Calculated properties

Calculations on orthorhombic Co₅Mo₂Cr in Cmmm, no. 65 with PBEsol+SOC yield an electronic density of states near the Fermi level (within about 0.4 eV) of 1.136 states/eV per atom, a largest atomic spin magnetic moment of 0.567 μB and a maximum magnitude of the site-projected orbital moment of 0.034 μB.
With r2SCAN meta-GGA, we obtain for monoclinic MoNb₁₀ in C2/m, no. 12 an electronic density of states near the Fermi level (within about 0.4 eV) of 1.259 states/eV per atom.
Calculations on an indium-on-tin substitution (InSn) (6-fold site) in rhombohedral Sn₂Ca in R3̄m, no. 166 (In doping level: 6.25%) with HSE03 yield an electronic density of states near the Fermi level (within about 0.4 eV) of 0.111 states/eV per atom.
With GGA-PBEsol, we obtain for a neutral tantalum antisite on the tin site (Ta_Sn) in hexagonal SnV₃Ta₂ in P6₃/mmc, no. 194 (calculated in a cell of 36 atoms) an electronic density of states near the Fermi level (within about 0.4 eV) of 0.986 states/eV per atom.